Computed values

Crystal; Space group; Case; Functional; Remark; Result
reaction CH3NH2(a) → CH2NH2(a) + H(a) on RhSi(011) in the MnP structure with Si termination (axes b < a < c); -; -; r2SCAN+rVV10//rev-vdW-DF2; not checked against measurements; surface reaction energy ΔE, each adsorbate in its own cell 0.53 eV
the reaction Ti(NH3)CpCl2* → Ti(HCl)(NH2)CpCl* on N/Ti-terminated TiN(100); -; -; harmonic transition-state theory on optB88-vdW//rev-vdW-DF2; "the same calculation in rev-vdW-DF2 missed its lab check on barriers; only an estimate, as no saddle converged"; "log10 k_fwd (s⁻¹) at 200 °C -13.5; log10 k_fwd (s⁻¹) at 300 °C -8.7; log10 k_fwd (s⁻¹) at 400 °C -5.3"
the reaction SiHCl3* → SiCl3* + H* on Si-terminated Mo3Si(110); -; -; optB88-vdW//rev-vdW-DF2; not checked against measurements; surface reaction energy ΔE, each adsorbate in its own cell -0.79 eV
amorphous InGaZnO4; -; "O atom (bonded to 2 In and 2 Zn; 2.77 Å from the defect) at interstitial H (charge -1; as H on metal; nearest metals In at 1.8 Å, In at 2.0 Å, Ga at 2.7 Å, Zn at 2.7 Å and Zn at 3.0 Å)"; DFT (r2SCAN); "not checked against measurements; a learned potential made the glass; usually not the lowest form at this charge; includes a lasting rearrangement of the glass; without the cell's charged background, about 0.2 eV higher per unit of positive charge; with the core hole its sign may differ"; "ΔEB(O 1s, initial state) with respect to the pristine-film O average -0.26 eV; initial-state O 1s core-level shift (CLS) from the same atom's binding energy in the pristine structure 0.04 eV"
clean Ru(0001); -; "reaction Hf(NMe2)4 → C8H23HfN4* + H* (by C-H scission; Hf(NMe2)4 = tetrakis(dimethylamido)hafnium) at a full inhibitor layer of N,N-dimethylaniline (bound by PhNMe2 → C8H10N* + ½ H2; 1.9 per nm²), less one molecule per cell,, 1.57 nm² cell"; r2SCAN+rVV10; -; "qB(reacting Ru, TS) from Bader charge analysis 0.07 e; qB(reacting C, TS) from Bader charge analysis 0.23 e; qB(reacting H, TS) from Bader charge analysis -0.04 e"
adsorbed GaCl3 on hydroxylated bixbyite-type In2O3(111), 3.4 bridging OH/nm²; -; coverage 0.56 per nm², intact; rev-vdW-DF2//r2SCAN+rVV10; "not checked against measurements; counts from the monomer, though the vapour can be largely dimers"; E_ads (negative for stable adsorption) -2.30 eV
Co(CH3N(CH2)CH2CH2N(CH3)CH3)* on Al/Co-terminated CoAl(110); -; -; rev-vdW-DF2; -; "longest Co-N bond length in the adsorbate 2.21 Å; longest C-N bond length in the adsorbate 1.54 Å; internal C-C bond length of the adsorbate 1.52 Å"
splitting of a free Si2HCl5 molecule into neutral Si(SiCl3)Cl2 and H fragments; -; parent molecule: pentachlorodisilane; CCSD(T)//ωB97X-D3(BJ); not checked against measurements; ΔE_diss(0 K) 3.77 eV
zinc-blende ZnSe; #216; interstitial hydrogen atom (H_i), in the lowest form on its migration path; DFT (r2SCAN); not checked against measurements; "lowest principal value of the elastic dipole tensor for q = +1, EF = E_VBM (positive = expansive) 5.4 eV; middle principal elastic dipole moment at charge +1, Fermi level at VBM (sign convention: positive expands the crystal) 5.4 eV; maximum eigenvalue of the elastic dipole tensor Pij for q = +1 and EF = E_VBM (positive = expansive) 7.8 eV"
wurtzite GaN containing 33.3 at.% lanthanum relative to total cations; -; (0001) film at -2% biaxial strain, one quasi-random Ga32La16N48 cell; r2SCAN+rVV10; not checked against measurements; stiffened longitudinal acoustic velocity along c 5.91 km s⁻¹
clean Cu(111); -; "reaction [C2H5O]* + Hf(NMe2)4 → NMe2* + [C2H5O]Hf(NMe2)3 (Hf(NMe2)4 = tetrakis(dimethylamido)hafnium) at a full inhibitor layer of ethanol (bound by EtOH → C2H5O* + ½ H2; 4.7 per nm²), 1.48 nm² cell"; r2SCAN+rVV10; "not checked against measurements; the separated products may be too high"; ΔE_rxn (separated reactants → separated products) 0.18 eV
a free-standing (101) film of 8 cation layers cut from polar orthorhombic (Pca21) Hf0.5Zr0.5O2; -; polar axis c, Hf and Zr in alternate planes, with 1 × (O replaced by NH) on each face per 37 Å² cell; r2SCAN+rVV10; not checked against measurements; "average M–(μ_3-NH) bond length at the P+ surface 2.28 Å; Bader charge averaged over NH species bonded to 3 cations at the surface with positive bound charge -1.19 e; ⟨dM–O⟩ for μ_2-O at the positive polar surface 2.00 Å; avg. Bader charge of O (CN = 2, +P surface) -1.26 e; ⟨dM–O⟩ for μ_3-O at the positive polar surface 2.12 Å; avg. Bader charge of O (CN = 3, +P surface) -1.32 e"